Calculated properties

We ran LAK on r²SCAN geometries on an In atom (bonded to 6 O; to 5 O without the defect; 3.86 Å from the defect) at interstitial H (charge -1; as H on metal; nearest metals In at 1.7 Å, Ga at 1.9 Å, Ga at 2.9 Å, In at 3.4 Å and In at 3.5 Å) in InGaZnO$_4$ in the amorphous phase (remark: such values missed their lab check, which had only other elements; a learned potential made the glass; usually not the lowest form at this charge) and found that its ¹¹⁵In quadrupolar coupling constant C_Q is -190 MHz.